First-principles data

With DFT (PBEsol), we obtain for ZnCdTe2 in P-4m2 a unit cell dimension a of 4.425 Å and a unit-cell parameter c of 6.314 Å.
Calculations on the (010) Ge5STe4 surface in Cm (4.1 Å slab) with DFT (PBE) (remark: doubtful: it includes the strain energy of another functional's geometry) yield an E_surf of 0.12 J m-2.
Calculations on titanium on the bismuth site (site 2 of 2) in a sheet of InBi2SbTe6 (on 1 of 4 sublattice sites) with DFT (PBEsol) (remark: doubtful) yield a substitution energy E_sub of -1.09 eV.
With DFT (PBE), we obtain for the (100) surface of rutile SnO2 in P42/mnm (12.1 Å film) an ionisation energy of 8.00 eV. Experimentally, SnO2 (P42/mnm) has an ionisation energy of 8.6 eV.
With DFT (PBEsol), we obtain for CdSnPbCl6 in P312 a Voigt–Reuss–Hill shear modulus of 10.42 GPa, a VRH Young's modulus of 28.65 GPa, a maximum zone-centre vibrational frequency of the computational cell of 249.7 cm⁻¹, an energy relative to the composition-weighted average of CdSn2Cl6 and CdPb2Cl6 in their P-31m forms of -0.209 meV atom⁻¹, an isotropic Poisson ratio (VRH) of 0.375 and a polycrystalline longitudinal sound velocity of 3.482 km s⁻¹.
With DFT (PBEsol), we obtain for chlorine on the oxygen site in cubic rhenium(VI) oxide (on 1 of 24 sublattice sites) a substitution energy E_sub of 2.70 eV.
With r2SCAN+D3(BJ), we obtain for a neutral missing sulfur atom in 1T-titanium disulphide (27 atoms per supercell) an average nearest-neighbor outward relaxation at the defect site of 0.313 Å and a largest displacement of a host atom of 0.313 Å.
Calculations on HfSnGeSiO8 in Imm2 with DFT (PBEsol) yield a unit cell dimension a of 6.412 Å, a b of 6.517 Å, a unit-cell parameter c of 5.997 Å, a ρ of 6.971 g/cc, a mean nearest-neighbor separation of 1.865 Å and an average distance d_avg from Ge to the 6 nearest atoms of 1.929 Å.
With DFT (PBEsol), we obtain for Ru2GeSi in P21 a unit cell dimension a of 4.757 Å, a b of 4.764 Å, a unit-cell parameter c of 4.771 Å, a ρ of 9.302 g/cc, a mean nearest-neighbor separation of 2.416 Å and a lattice parameter β (conventional cell) of 90.89 °.
With DFT (PBE), we obtain for FeRuLa2Si2 in P-4m2 a density of states N(E) averaged over approximately EF ± 0.4 eV of 0.791 states/eV per atom.
Calculations on a neutral Co vacancy in MnFeCoNi5 in P4/mmm (32-atom cell) with DFT (PBEsol) yield an average nearest-neighbor outward relaxation at the defect site of -0.025 Å and a largest displacement of a host atom of 0.033 Å.
With PW91, we obtain for the (111) surface of Co3Cu in Pm-3m (4.1 Å film) a magnetic moment of 1.34 Bohr magnetons per atom.
Calculations on the (11-20) surface of GaAlSb2 in R3m (8.7 Å film) with DFT (PBEsol) yield a CBM depth below vacuum of 4.13 eV.
Calculations on the (11-20) Al2InN2P surface in P3m1 (3.5 Å slab) with r2SCAN meta-GGA yield a CBM depth below vacuum of 3.56 eV.
Calculations on zinc-blende gallium monoarsenide in F-43m with PBE0@PBE yield a calculated bandgap of 1.53 eV. When it is measured, the band gap is 1.43 eV (zincblende).
With DFT (PBE), we obtain for the (110) surface of VMnN in I41md (5.6 Å film) a density of states N(E) averaged over approximately EF ± 0.2 eV of 0.856 states/eV per atom, a spin polarization around the Fermi energy of -22.59 % and a maximum local spin moment of 2.030 μB.